Calculated properties

* hydroxylated α-Al2O3(0001), with 15.3 bridging OH per nm², reaction O-H* + PCl3 → O-PCl2* + HCl (first ligand exchange), 1.37 nm² cell: r2SCAN+rVV10 change in the cell's outward dipole (after the step, with any gaseous product gone, from the surface before the step) -0.60 e Å
* decomposition of AlH(CH3)2* to Al(CH3)2* + H* over aluminum-terminated Al3Ti(110) with preadsorbed chlorine (10.0 atoms/nm²), simulation cell of 1.4 nm² in the surface plane: optB88-vdW//rev-vdW-DF2 (remark: the same calculation in rev-vdW-DF2 missed its lab check on clean surfaces' barriers; the surface itself rearranges; an adsorbed state may be short-lived; the layer has a lower arrangement that the search missed; the barrier may be far too high, as the path may not begin at the reactant's lowest pose; the saddle has no imaginary mode on a rigid slab; may include a further rebuilding of the surface) activation barrier from the adsorbed reactant 0.41 eV